HfW2TiSi4 (space group Pm), Sb substituting for Si (site 1 of 4), 1 in 16 | DFT (PBEsol) | average DOS within approximately ±0.4 eV of the Fermi level 0.425 states/eV per atom
triclinic Al4In2PSb5 (space group P1), neutral In on the Al site (InAl) (site 4 of 4), cell size N_atoms = 24 | DFT (PBEsol) | average nearest-neighbor outward relaxation at the defect site 0.112 angstrom | maximum host-atom displacement 0.128 angstrom